Crystal; Case; Functional; Remark; Isotropic ²⁹Si hyperfine coupling a [MHz]; Axial ²⁹Si hyperfine coupling b (A∥ = a + 2b) [MHz]
Si-I; vanadium at an interstitial site, charge 0, spin 5/2, about Td symmetry, nucleus: Si with 4 Si at 2.35 to 2.36 Å, 8.18 Å from the atom with the most spin, mean of 12 alike; HSE; "the ground state is unsure; the isotropic part lacks core polarization"; -1.23; -0.08